Simulation summary

formula  symmetry  case  theory  remark  result
the reaction Ti(CH3)Cl3* → Ti(CH2)Cl3* + H* on Al-terminated Al3Ti(110) precovered with 7.1 CH3 per nm²  -  1.4 nm² cell  optB88-vdW//rev-vdW-DF2  the same calculation in rev-vdW-DF2 missed its lab check on clean surfaces' barriers; the layer has a lower arrangement that the search missed; the layer rearranges into a higher form than its reference, and a lower one may exist; the search may have missed a lower arrangement of the layer; the layer is metastable; a lower path may have been missed  apparent activation barrier, referenced to the gas-phase reactant 1.62 eV
amorphous phase of In-Ga-Zn-O with 1:4:1 cation stoichiometry  -  O atom (bonded to 2 Ga and 2 Zn; 3.37 Å from the defect) at interstitial H (charge +1; as a hydroxyl; nearest metals Ga at 2.4 Å, Ga at 2.4 Å, Ga at 2.7 Å, In at 3.1 Å and Ga at 3.1 Å)  r2SCAN meta-GGA  not checked against measurements; a learned potential made the glass; without the cell's charged background, about 0.2 eV higher per unit of positive charge; with the core hole its sign may differ  O 1s binding energy shift without final-state effects, relative to the O average in the defect-free film 0.38 eV; O 1s binding energy shift without final-state effects, relative to the same atom in the absence of the defect 0.03 eV
pyridine adsorbed on α-cristobalite SiO2(101) with 4.9 OCH3 per nm²  -  coverage 0.61 per nm², intact  r2SCAN+rVV10  distant slab atoms move, so it may depend on the cell's size  total Bader charge summed over the adsorbate atoms, net of nuclear charge 0.01 e; adsorption-induced vacuum level shift 0.49 eV
β-Si3N4  P63/m  interstitial Rh, charge 0, spin 1/2, about C1 symmetry  r2SCAN on HSE06 geometries  -  integrated spin density summed over all N sites 0.15 electrons; integrated spin density summed over all Rh sites 0.87 electrons; integrated spin density summed over all Si sites -0.01 electrons
transfer of one chlorine atom from SiHCl3* to the surface, leaving SiHCl2*, on CoSi(100) (Co/Si-terminated, 3.4 preadsorbed CH2CHCH2/nm²)  -  supercell area of 1.17 nm²  r2SCAN+rVV10//rev-vdW-DF2  the same calculation in rev-vdW-DF2 missed its lab check on clean surfaces' barriers; the barrier may be too high, as the path starts above the reactants' lowest state; the layer rearranges into a higher form than its reference, and a lower one may exist; the barrier may be too low, as DFT didn't follow the whole path; the slab's lower magnetic state isn't used  apparent activation barrier, referenced to the gas-phase reactant -0.36 eV; transition-state energy relative to that on the clean surface, both referenced to the gas phase 0.91 eV
gas-phase complex formed between IrCl3 and (CH3)3CNH2 before protolysis releases HCl and leaves Ir((CH3)3CNH)Cl2  -  2S+1 = 3  r2SCAN-D4//ωB97X-D3(BJ)  not checked against measurements; strong spin-orbit coupling is left out  H − H(separated reactants) at 298 K -183.9 kJ/mol
IrAl  Pm-3m  Ru diffusion via vacancies, on the Ir sublattice, in a pair with one Ir vacancy  r2SCAN meta-GGA  -  Bader charge of Ru in the lowest-energy configuration -1.84 e; Ru magnetic moment in the lowest-energy configuration 0 μB; defect relaxation volume in the ground state -6.7 Å³; d_min(Ru-Al) in the lowest-energy configuration 2.56 angstrom; d_min(Ru-Ir) in the lowest-energy configuration 3.00 angstrom
amorphous Ga-Zn oxide (Ga:Zn = 1:2)  -  O atom (bonded to 3 Ga; 3.97 Å from the defect) at interstitial H (charge +1; as a hydroxyl; nearest metals Ga at 2.5 Å, Zn at 2.5 Å, Zn at 2.8 Å, Ga at 3.0 Å and Zn at 3.3 Å)  HSE06 on r2SCAN geometries  such values missed their lab check; a learned potential made the glass; includes a lasting rearrangement of the glass  ¹⁷O quadrupole coupling constant (C_Q) 6.53 MHz
2H-MoS2:F (P63/mmc, 6.25% S-site substitution, [F] = 2.3×10²¹ cm⁻³)  -  bulk layered host, neutral dopants in periodic supercell geometry, lattice held at undoped r2SCAN+rVV10 values, site sym. m, w/o SOC  HSE06 on r2SCAN+rVV10 geometries  not checked against measurements  theoretical forbidden energy gap of the dopant-free host 1.489 eV
reaction ZrCpCl* → ZrCl* + (Cp)* on Al-terminated D023-ZrAl3(110)  -  -  rev-vdW-DF2  this method missed its lab check; a much lower path may exist; DFT didn't follow the whole path  forward barrier E_a,fwd, referenced to the adsorbed reactant 1.74 eV
a free-standing (011) film of 8 cation layers cut from polar orthorhombic (Pca21) Hf0.5Zr0.5O2  -  polar axis c, Hf and Zr in alternate planes, bare  r2SCAN+rVV10  this method missed its lab check; it may have no barrier to the lower form; only metastable  (d_1,2 − d_bulk)/d_bulk for cation planes numbered from the +P face -24.8 %; (d_2,3 − d_bulk)/d_bulk for cation planes numbered from the +P face 14.3 %; (d_3,4 − d_bulk)/d_bulk for cation planes numbered from the +P face -5.0 %; (d_4,5 − d_bulk)/d_bulk for cation planes numbered from the +P face 14.9 %; (d_5,6 − d_bulk)/d_bulk for cation planes numbered from the +P face -16.7 %; (d_6,7 − d_bulk)/d_bulk for cation planes numbered from the +P face 15.6 %
free monolayer of h-BN  -  one impact of a neutral 25 eV Kr atom, incident along the normal, on a line that passes 0.71 Å from B at the top and 0.73 Å from N at the top, slab at 0 K, at the moment of the greatest force on the projectile  PBEsol on r2SCAN geometries  not checked against measurements; one trajectory, not a mean  potential energy relative to the slab at rest and the projectile at infinity 8.28 eV
rutile stannic oxide  P42/mnm  interstitial N atom, most stable configuration on the diffusion path  r2SCAN meta-GGA  a rival form or path lies close; the supercell may bias an open shell's anisotropy; not checked against measurements  P_min (q = +1, E_F at VBM), lowest principal value of the elastic dipole tensor P_ij (P > 0 for expansion) -2.2 eV; middle principal elastic dipole moment at charge +1, Fermi level at VBM (sign convention: positive expands the crystal) 14.9 eV; largest elastic dipole eigenvalue at charge +1, Fermi energy at the valence-band maximum (positive if the lattice expands) 23.9 eV
gallium(III) arsenide  -  complex of antisite As on the Ga sublattice and an interstitial H atom, charge 0, spin 1/2, about C3v symmetry, nucleus: As with 3 Ga at 2.43 Å, 4.06 Å from the atom with the most spin  PBEsol on HSE06 geometries  this charge is never the stable one; the isotropic part lacks core polarization; in a test radical the isotropic part was over 25% off the all-electron value  A_iso(⁷⁵As) 80.5 MHz; ⁷⁵As anisotropic hyperfine constant b (A∥ = a + 2b) 21.8 MHz
Br/Ir(100) with 13.6 Br atoms nm⁻² adsorbed on the originally clean surface  -  reaction 1/2 Br2(g) → Br(surface), 1.18 nm² supercell  r2SCAN+rVV10  this method missed its lab check; a rebuilt layer, which a real surface needn't reach  mean reaction energy between zero coverage and this coverage -1.35 eV; average ΔE of reaction over the coverage range from 10.2 per nm² to the present coverage -0.45 eV
Si27C18O45H54 model of porous organosilicate glass (SiCOH) with two methyls for every three silicon atoms  -  reaction Si-CH3 + H2S → Si-SH + CH4 of one molecule with one Si-CH3 bond, transition state for one representative 1.84 Å Si–C bond, attacked Si coordinated by 3 O and 1 C, leaving C by 3 H and 1 Si at 110°, 111° and 111° to that bond  r2SCAN+rVV10  the glass is a bond-switching model  imaginary-mode wavenumber with the rest of the host held rigid 637 cm-1; Si–C distance (attacked atom to leaving atom) 2.15 angstrom; Si···S separation of the attacked centre and the guest molecule's S 2.57 angstrom; distance d(S–H) between the molecule's S and the H being transferred 1.82 angstrom; distance between the leaving C and the transferred H 1.27 angstrom